Calculations on delafossite YCuO2 (R-3m, #166) with r2SCAN yield a density of 5.00 g/cm³, an energy above competing phases of 18 meV/atom and a cohesive energy of 6.02 eV/atom.
With r2SCAN+rVV10, we obtain for Mg(SCN)2 (magnesium dithiocyanate) (C2/m, #12) a density of 1.91 g/cm³, an energy above competing phases of 197 meV/atom and a cohesive energy of 5.02 eV/atom.
Calculations on LiAlTe2 (I-42d) with r2SCAN yield a density of 3.97 g/cm³, an energy above competing phases of -57 meV/atom and a cohesive energy of 3.28 eV/atom.
Calculations on Nb2O4(TeO3) (C2) with r2SCAN+D4 yield a density of 5.30 g/cm³.